Computed values

Calculations on BaGaH5 (P21) with r2SCAN meta-GGA yield a mean atoms-in-molecules (AIM) charge on Ba of 1.50 e, a mean atoms-in-molecules (AIM) charge on Ga of 1.11 e and a mean atoms-in-molecules (AIM) charge on H of -0.52 e. Calculations on La2YMg3Ir2Pt (Amm2, orthorhombic) with r2SCAN meta-GGA yield a mean atoms-in-molecules (AIM) charge on La of 1.32 e, a mean atoms-in-molecules (AIM) charge on Y of 1.65 e, a mean atoms-in-molecules (AIM) charge on Mg of 1.43 e, a mean atoms-in-molecules (AIM) charge on Ir of -2.62 e and a mean atoms-in-molecules (AIM) charge on Pt of -3.34 e. Calculations on Y2CoSn3 (Cm) with r2SCAN meta-GGA yield a mean atoms-in-molecules (AIM) charge on Y of 1.55 e, a mean atoms-in-molecules (AIM) charge on Co of -0.74 e and a mean atoms-in-molecules (AIM) charge on Sn of -0.78 e. Calculations on Mn2TaO5 (Cmcm) with r2SCAN+U yield a mean atoms-in-molecules (AIM) charge on Mn of 1.70 e, a mean atoms-in-molecules (AIM) charge on Ta of 3.01 e and a mean atoms-in-molecules (AIM) charge on O of -1.28 e. Calculations on V12O29 (P-1) with r2SCAN+U yield a mean atoms-in-molecules (AIM) charge on V of 2.30 e and a mean atoms-in-molecules (AIM) charge on O of -0.95 e. With r2SCAN+U, we obtain for Na2TiF5 (P21/c, monoclinic) a mean atoms-in-molecules (AIM) charge on Na of 0.91 e, a mean atoms-in-molecules (AIM) charge on Ti of 2.20 e and a mean atoms-in-molecules (AIM) charge on F of -0.80 e. Calculations on YTi2Ru3 (P4/mmm, tetragonal) with r2SCAN meta-GGA yield a mean atoms-in-molecules (AIM) charge on Y of 1.45 e, a mean atoms-in-molecules (AIM) charge on Ti of 1.45 e and a mean atoms-in-molecules (AIM) charge on Ru of -1.45 e. With r2SCAN meta-GGA, we obtain for BaNi2Ge2 (Cmcm, orthorhombic) a mean atoms-in-molecules (AIM) charge on Ba of 1.29 e, a mean atoms-in-molecules (AIM) charge on Ni of -0.30 e and a mean atoms-in-molecules (AIM) charge on Ge of -0.35 e. Calculations on PdCrO4 (C2/c, monoclinic) with r2SCAN meta-GGA yield a mean atoms-in-molecules (AIM) charge on Pd of 1.14 e, a mean atoms-in-molecules (AIM) charge on Cr of 2.18 e and a mean atoms-in-molecules (AIM) charge on O of -0.83 e. Calculations on RbSc5S8 (C2/m, monoclinic) with r2SCAN meta-GGA yield a mean atoms-in-molecules (AIM) charge on Rb of 0.86 e, a mean atoms-in-molecules (AIM) charge on Sc of 1.87 e and a mean atoms-in-molecules (AIM) charge on S of -1.28 e. Calculations on Y6PdGe2 (P-62m) with r2SCAN meta-GGA yield a mean atoms-in-molecules (AIM) charge on Y of 1.29 e, a mean atoms-in-molecules (AIM) charge on Pd of -2.98 e and a mean atoms-in-molecules (AIM) charge on Ge of -2.39 e. With r2SCAN+rVV10, we obtain for Cs2NbBr5Cl (I4mm, tetragonal) a mean atoms-in-molecules (AIM) charge on Cs of 0.86 e, a mean atoms-in-molecules (AIM) charge on Nb of 2.02 e, a mean atoms-in-molecules (AIM) charge on Br of -0.62 e and a mean atoms-in-molecules (AIM) charge on Cl of -0.62 e. Calculations on Cs3GaTe4 (Imm2, orthorhombic) with r2SCAN+rVV10 yield a mean atoms-in-molecules (AIM) charge on Cs of 0.78 e, a mean atoms-in-molecules (AIM) charge on Ga of 0.65 e and a mean atoms-in-molecules (AIM) charge on Te of -0.74 e. Calculations on CaPd3Al (Cm) with r2SCAN meta-GGA yield a mean atoms-in-molecules (AIM) charge on Ca of 1.39 e, a mean atoms-in-molecules (AIM) charge on Pd of -1.05 e and a mean atoms-in-molecules (AIM) charge on Al of 1.76 e. With r2SCAN+U, we obtain for bismuth chromite (P21/c, monoclinic) a mean atoms-in-molecules (AIM) charge on Bi of 1.86 e, a mean atoms-in-molecules (AIM) charge on Cr of 1.87 e and a mean atoms-in-molecules (AIM) charge on O of -1.24 e. Calculations on La4CoZn2 (P21/m, monoclinic) with r2SCAN meta-GGA yield a mean atoms-in-molecules (AIM) charge on La of 0.92 e, a mean atoms-in-molecules (AIM) charge on Co of -1.29 e and a mean atoms-in-molecules (AIM) charge on Zn of -1.20 e. With r2SCAN+U, we obtain for RbNp2Cl11 (Ibam) a mean atoms-in-molecules (AIM) charge on Rb of 0.91 e, a mean atoms-in-molecules (AIM) charge on Np of 2.41 e and a mean atoms-in-molecules (AIM) charge on Cl of -0.52 e. Calculations on La4NiPt2 (C2/m, monoclinic) with r2SCAN meta-GGA yield a mean atoms-in-molecules (AIM) charge on La of 1.15 e, a mean atoms-in-molecules (AIM) charge on Ni of -0.99 e and a mean atoms-in-molecules (AIM) charge on Pt of -1.80 e. With r2SCAN meta-GGA, we obtain for ScRh2Al (Fm-3m, cubic) a mean atoms-in-molecules (AIM) charge on Sc of 1.58 e, a mean atoms-in-molecules (AIM) charge on Rh of -1.61 e and a mean atoms-in-molecules (AIM) charge on Al of 1.64 e. With r2SCAN meta-GGA, we obtain for Ag2Br2F (Pnma, orthorhombic) a mean atoms-in-molecules (AIM) charge on Ag of 0.73 e, a mean atoms-in-molecules (AIM) charge on Br of -0.38 e and a mean atoms-in-molecules (AIM) charge on F of -0.71 e. Calculations on Fe4Ru8Ga3Ge (R-3m, rhombohedral) with r2SCAN meta-GGA yield a mean atoms-in-molecules (AIM) charge on Fe of 0.63 e, a mean atoms-in-molecules (AIM) charge on Ru of -0.51 e, a mean atoms-in-molecules (AIM) charge on Ga of 0.44 e and a mean atoms-in-molecules (AIM) charge on Ge of 0.25 e. Calculations on Sc2Zn6Ge3 (P-62m) with r2SCAN meta-GGA yield a mean atoms-in-molecules (AIM) charge on Sc of 1.55 e, a mean atoms-in-molecules (AIM) charge on Zn of 0.03 e and a mean atoms-in-molecules (AIM) charge on Ge of -1.09 e. Calculations on RbMo3Se3 (P63/m, hexagonal) with r2SCAN meta-GGA yield a mean atoms-in-molecules (AIM) charge on Rb of 0.83 e, a mean atoms-in-molecules (AIM) charge on Mo of 0.65 e and a mean atoms-in-molecules (AIM) charge on Se of -0.92 e. With r2SCAN meta-GGA, we obtain for BiMgF5 (P21/c, monoclinic) a mean atoms-in-molecules (AIM) charge on Bi of 2.27 e, a mean atoms-in-molecules (AIM) charge on Mg of 1.80 e and a mean atoms-in-molecules (AIM) charge on F of -0.81 e. Calculations on CaNb2Ga4 (I4/mmm) with r2SCAN meta-GGA yield a mean atoms-in-molecules (AIM) charge on Ca of 1.33 e, a mean atoms-in-molecules (AIM) charge on Nb of 0.59 e and a mean atoms-in-molecules (AIM) charge on Ga of -0.62 e. With r2SCAN meta-GGA, we obtain for CsCl-type ScIr a mean atoms-in-molecules (AIM) charge on Sc of 1.64 e and a mean atoms-in-molecules (AIM) charge on Ir of -1.64 e. Calculations on X1-yttrium monosilicate with r2SCAN meta-GGA yield a mean atoms-in-molecules (AIM) charge on Y of 2.28 e, a mean atoms-in-molecules (AIM) charge on Si of 3.31 e and a mean atoms-in-molecules (AIM) charge on O of -1.57 e. With r2SCAN meta-GGA, we obtain for Cu2Si2AsP3 (C2, monoclinic) a mean atoms-in-molecules (AIM) charge on Cu of 0.29 e, a mean atoms-in-molecules (AIM) charge on Si of 1.80 e, a mean atoms-in-molecules (AIM) charge on As of -0.68 e and a mean atoms-in-molecules (AIM) charge on P of -1.17 e. Calculations on Nb13Pd3 (Amm2, orthorhombic) with r2SCAN meta-GGA yield a mean atoms-in-molecules (AIM) charge on Nb of 0.26 e and a mean atoms-in-molecules (AIM) charge on Pd of -1.14 e. Calculations on NaInGeSe4 (I-4, tetragonal) with r2SCAN+rVV10 yield a mean atoms-in-molecules (AIM) charge on Na of 0.86 e, a mean atoms-in-molecules (AIM) charge on In of 1.11 e, a mean atoms-in-molecules (AIM) charge on Ge of 1.05 e and a mean atoms-in-molecules (AIM) charge on Se of -0.75 e. Calculations on Ba3MgGeN4 (Pnna, orthorhombic) with r2SCAN meta-GGA yield a mean atoms-in-molecules (AIM) charge on Ba of 1.37 e, a mean atoms-in-molecules (AIM) charge on Mg of 1.66 e, a mean atoms-in-molecules (AIM) charge on Ge of 1.76 e and a mean atoms-in-molecules (AIM) charge on N of -1.88 e. With r2SCAN+U, we obtain for Sr10Fe10O29 (Pmmm, orthorhombic) a mean atoms-in-molecules (AIM) charge on Sr of 1.63 e, a mean atoms-in-molecules (AIM) charge on Fe of 1.93 e and a mean atoms-in-molecules (AIM) charge on O of -1.23 e.